First-principles data

| Compound | Space group | Case | Theory | Remark | ⁹¹Zr isotropic hyperfine coupling constant [MHz] |
|---|---|---|---|---|---|
| m-zirconia | - | chromium-on-zirconium substitution, charge 0, spin 1, about C1 symmetry, nucleus: Zr with 7 O at 2.06 to 2.28 Å, 3.27 Å from the atom with the most spin | PBEsol on HSE06 geometries | hardly checked against measurements for such a metal; the isotropic part is numerically unsure by about 3 MHz; the isotropic part lacks core polarization | -6.42 |
| HZO (HfZrO4) | Pc, No. 7 | nitrogen–carbon defect pair (N_O–C_O), polar orthorhombic phase, Hf and Zr in alternate (001) planes, charge 0, spin 1/2, on the O site with 2 Hf and 2 Zr at a mean 2.19 Å and the O site with 2 Hf and 2 Zr at a mean 2.19 Å, about C1 symmetry, nucleus: Zr with 6 O at 2.01 to 2.77 Å, 1 N at 2.17 Å and 1 C at 2.20 Å, 2.2 Å from the atom with the most spin | r2SCAN on HSE06 geometries | the isotropic part is numerically unsure by about 3 MHz; the isotropic part lacks core polarization; in a test radical the isotropic part was over 25% off the all-electron value | 9.82 |